Calculated properties

SevenNet-l3i5+D3(BJ) (machine-learned potential) run on tetragonal ZnSnO2 in No. 107 finished: lowest zone-center optical phonon frequency (negative if imaginary) = 129.7 cm-1
MACE-MPA-0 (machine-learned potential) run on tetragonal Sr2PbHf3O9 in No. 123 finished: lowest zone-center optical phonon frequency (negative if imaginary) = -84.68 cm-1
DFT (PBEsol) run on orthorhombic TiSiO4 (titanium orthosilicate) in No. 65, (010) biaxial strain, ε = -0.75% finished: lowest zone-center optical phonon frequency (negative if imaginary) = 137.0 cm-1
CHGNet 0.3.0 (machine-learned potential) run on trigonal CoNiTe2 in No. 164, external pressure of 20 GPa finished: lowest zone-center optical phonon frequency (negative if imaginary) = 76.22 cm-1
MACE-MPA-0 (machine-learned potential) run on orthorhombic NbTiV2O8 in No. 44 finished: lowest zone-center optical phonon frequency (negative if imaginary) = -62.55 cm-1
PET-MAD-S 1.6 (machine-learned potential) run on monoclinic TiNbAl4 in No. 3 finished: lowest zone-center optical phonon frequency (negative if imaginary) = -100.2 cm-1
MACE-MPA-0 (machine-learned potential) run on half-Heusler ZrPdSn finished: lowest zone-center optical phonon frequency (negative if imaginary) = 165.0 cm-1
revPBE run on YPtBi in F-43m finished: lowest zone-center optical phonon frequency (negative if imaginary) = 105.2 cm-1
rigid-ion Morse (force field) run on Cu2O in Pn-3m, -0.75% biaxial strain in the (001) plane finished: lowest zone-center optical phonon frequency (negative if imaginary) = -34.01 cm-1
DFT (PBEsol) run on monoclinic ordered Sn0.25Si0.75O2 in No. 5 finished: lowest zone-center optical phonon frequency (negative if imaginary) = 62.48 cm-1
PBE+SOC run on cubic Cs2InYBr6 in No. 225 finished: lowest zone-center optical phonon frequency (negative if imaginary) = -28.61 cm-1
DFT (LDA) run on HgZnSeTe in R3m, -3% biaxial strain in the (10-10) plane finished: lowest zone-center optical phonon frequency (negative if imaginary) = 17.21 cm-1
PET-MAD-S 1.6 (machine-learned potential) run on CuAu-ordered GaAlN2 in P-4m2 finished: lowest zone-center optical phonon frequency (negative if imaginary) = 264.2 cm-1
MACE-MPA-0 (machine-learned potential) run on tetragonal Ba2ZrSnS6 in No. 123 finished: lowest zone-center optical phonon frequency (negative if imaginary) = -61.60 cm-1
PET-OMAD-S (machine-learned potential) run on ZnTiAg2 in Fm-3m finished: lowest zone-center optical phonon frequency (negative if imaginary) = 118.2 cm-1
SevenNet-l3i5 (machine-learned potential) run on rhombohedral ordered Ga0.5Al0.5Sb in No. 160, uniaxial strain ∥ [0001]: -1.5% finished: lowest zone-center optical phonon frequency (negative if imaginary) = 41.65 cm-1
rigid-ion Morse (force field) run on tetragonal BaZrO3 (BZO) in No. 140 (remark: doubtful: the result may have an error that comes from the set-up or the analysis) finished: lowest zone-center optical phonon frequency (negative if imaginary) = 134.6 cm-1
DFT (PBEsol) run on tetragonal PbGe3 in No. 115 finished: lowest zone-center optical phonon frequency (negative if imaginary) = 41.48 cm-1
MACE-MPA-0 (machine-learned potential) run on hexagonal CrN (chromium mononitride) in No. 187 finished: lowest zone-center optical phonon frequency (negative if imaginary) = 306.7 cm-1
PET-OMAD-S (machine-learned potential) run on monoclinic Al4PAs2Sb in No. 6, (010) biaxial strain, ε = -0.75% finished: lowest zone-center optical phonon frequency (negative if imaginary) = 52.84 cm-1
DFT (PBE) run on CuPt-ordered GaAs0.5Sb0.5 finished: lowest zone-center optical phonon frequency (negative if imaginary) = 49.65 cm-1
MACE-MPA-0 (machine-learned potential) run on trigonal GaBN2 in No. 156 finished: lowest zone-center optical phonon frequency (negative if imaginary) = 78.80 cm-1
PW91 run on Sc2PCl3 in P4/mmm finished: lowest zone-center optical phonon frequency (negative if imaginary) = 75.14 cm-1
DFT (PBE) run on orthorhombic ZrVSi2 in No. 47, fixed TiVSi2 cell finished: lowest zone-center optical phonon frequency (negative if imaginary) = -86.49 cm-1
PET-OMat-S (machine-learned potential) run on monoclinic Sc2In3BN6 in No. 8 finished: lowest zone-center optical phonon frequency (negative if imaginary) = -308.4 cm-1
DFT (PBEsol) run on tetragonal KNaGa2Te4 in No. 97, uniaxial strain ∥ [110]: +1% finished: lowest zone-center optical phonon frequency (negative if imaginary) = 48.89 cm-1
PET-OMat-S (machine-learned potential) run on orthorhombic Al3N2P in No. 44 finished: lowest zone-center optical phonon frequency (negative if imaginary) = 189.8 cm-1
DFT (PBE) run on LiHgP in F-43m, +1% biaxial strain in the (111) plane finished: lowest zone-center optical phonon frequency (negative if imaginary) = 131.6 cm-1
DFT (PBEsol) run on tetragonal Sc2AlN3 in No. 119 finished: lowest zone-center optical phonon frequency (negative if imaginary) = 173.3 cm-1, mean high-frequency relative permittivity = 6.279, n_∞ (orientational average) = 2.506, optical anisotropy Δn (n_e − n_o) = 0.034
optB88-vdW run on rhombohedral Sb2Te3 (antimony tritelluride) in No. 166 finished: lowest zone-center optical phonon frequency (negative if imaginary) = 46.60 cm-1
PET-OMAD-S+D3(BJ) (machine-learned potential) run on monoclinic HfPtSe4 in No. 10 finished: lowest zone-center optical phonon frequency (negative if imaginary) = -74.22 cm-1
DFT (PBE) run on AgCuS in Cmcm, -2.4% biaxial strain in the (010) plane finished: lowest zone-center optical phonon frequency (negative if imaginary) = 38.59 cm-1